Computed values

At the revTPSS level, MgZnTh2N4 (space group Pmm2) (remark: doubtful: it includes the strain energy of another functional's geometry) shows a ΔH_mix relative to MgThN2 (Pmmn) and ZnThN2 (Pmmn) of -6.164 meV per atom.